First-principles data

[LAK on r²SCAN geometries] rutile GeO2 (P42/mnm) with F on 1.04% of the O sites (7.5×10²⁰ cm⁻³), periodic array of neutral dopants, at the undoped r2SCAN lattice, no spin-orbit coupling (remark: the same calculation in HSE06 missed its lab check): rise of the absorption edge (undoped host with as many electrons in rigid bands) = 1.024 eV, optical effective mass (undoped host with as many electrons in rigid bands) = 0.415 m_e, unscreened plasma energy (undoped host with as many electrons in rigid bands) = 1.57 eV
[RPBE + transition-state theory with a kT/h prefactor] vacant O site near the junction of GeO2 with the (001) surface of Ge, 1.9 Å into the amorphous GeO2 from interface 1, total charge 0, reaction: Ge-Ge + H2O → Ge-OH + H-Ge (remark: one path at one site in one model; may include a change elsewhere in the stack; not checked against measurements): log10 of the zero-point-corrected forward rate per second (at 125 °C) = -6.1, log10 of the zero-point-corrected forward rate per second (at 400 °C) = 1.9